The (101) surface of Sc4Zn in I4/mmm (12.7 Å film) was studied in rev-vdW-DF2 (remark: doubtful: it includes the strain energy of another functional's geometry), where its surface energy equals 1.5 J/m².
Within GGA-PBEsol, the (010) surface of MgNi5P2 in Immm (12.7 Å film) is found to have a surface energy of 1.9 J/m².
Within HSE, the (110) facet of monoclinic calcium pyroniobate (Ca2Nb2O7) in C2/m (10.9 Å thick) is found to have a surface energy of 0.7 J/m².
The (100) surface of RhPdAs in P4/nmm (3.9 Å film) was studied in PET-OMat-S (machine-learned potential), where its surface energy equals 1.1 J/m².
a monoclinic CuKH2(110) slab in C2/m (12.5 Å thick) was studied in HSE (remark: doubtful: it includes the strain energy of another functional's geometry), where its surface energy equals 0.3 J/m².
a tetragonal Ga4V2Sc(101) slab in I4/mmm (16.0 Å thick) was studied in r²SCAN+D3(BJ)-ATM (remark: doubtful: it includes the strain energy of another functional's geometry), where its surface energy equals 1.9 J/m².
Within r²SCAN, the (100) surface of Sc4SiPS2 in I-4m2 (7.9 Å film) is found to have a surface energy of 0.8 J/m².
Within HSE12s, a triclinic Hf3Lu4O12(110) slab in P-1 (7.8 Å thick) (remark: doubtful: it includes the strain energy of another functional's geometry) is found to have a surface energy of 1.3 J/m².
an orthorhombic IrZrAs(100) slab in Imm2 (6.2 Å thick) was studied in r²SCAN, where its surface energy equals 1.7 J/m².
Within HSE, a tetragonal Ga4Nb2Ti(101) slab in I4/mmm (4.2 Å thick) (remark: doubtful: it includes the strain energy of another functional's geometry) is found to have a surface energy of 1.6 J/m².
Within PET-OMAD-S (machine-learned potential), a monoclinic Au4Pd3Sc2(100) slab in C2/m (8.6 Å thick) is found to have a surface energy of 1.7 J/m².
The (100) surface of Mg2CdS2Se in Cmc21 (12.3 Å film) was studied in GGA-PBEsol, where its surface energy equals 0.6 J/m².